Task: estimate the r²SCAN+rVV10 result for AlCl3 adsorbed on the clean Ag(111) surface (adsorbed without dissociation, 0.87/nm²).
Answer: shortest adsorbate–surface Al–Ag distance 2.79 Å and largest-magnitude change in Al-Cl bond length on adsorption (signed) 0.088 Å